1. Cr2GaN (space group P63/mmc): r2SCAN meta-GGA number of electrons in occupied 2p states per N atom 4.2, nitrogen 2p band centre (filled states only, Fermi level at zero) -5.87 eV
2. C12H12BBrCdN8 (space group P4/n): r2SCAN+rVV10 number of electrons in occupied 2p states per N atom 3.6, occupied N 2p band center relative to the valence band maximum -4.75 eV, number of electrons in occupied 1s states per H atom 0.7, occupied H 1s band center relative to the valence band maximum -6.50 eV, number of electrons in occupied 4p states per Br atom 5.8, occupied Br 4p band center relative to the valence band maximum -0.31 eV